| Crystal | Symmetry | Functional | Remark | net magnetization [μ_B/atom] |
|---|---|---|---|---|
| SrHfZrOs3PtAl2 | Pmmn | PBEsol | - | 0.00 |
| Li2Mg30Zn8O39 | P4/mmm | r2SCAN | - | 0.00 |
| hexagonal perovskite BaNiO3 | - | r2SCAN+U | - | 0.00 |
| SrSn2O5 | Cmcm | HSE06 | - | 0.00 |
| Sr2AuO3 | C2/m | r2SCAN+rVV10 | - | 0.00 |
| AgTa2F12 | P-1 | r2SCAN+rVV10 | the magnetic order is undecided | 0.07 |
| Ti2V4C5 | P3112 | r2SCAN | - | 0.00 |
| Li2Mg2Hf3B10 | P3m1 | r2SCAN | - | 0.00 |